DFT results

r²SCAN+rVV10 predicts that cubic CaS(100) on a hexagonal CuAlO<sub>2</sub>(10-10) substrate has a work of interfacial separation of 0.479 J/m2, a shortest interfacial contact distance of 2.35 Å and a dipole-induced potential shift at the interface of 0.0633 eV.

r²SCAN gives Zr<sub>3</sub>Te (space group Amm2, orthorhombic) an elastic shear modulus of 37 GPa and a Young's modulus E of 96 GPa.

r²SCAN+rVV10 gives Pm-3m MgAg(110) on P-3m1 MgBr2(0001) a shortest interfacial contact distance of 3.34 Å and a dipole-induced potential shift at the interface of 0.683 eV.

r²SCAN+rVV10 predicts that cubic Xe(111) on a hexagonal CuAlO<sub>2</sub>(10-10) substrate has a work of interfacial separation of 0.204 J/m2, a shortest interfacial contact distance of 3.42 Å and a dipole-induced potential shift at the interface of -0.187 eV.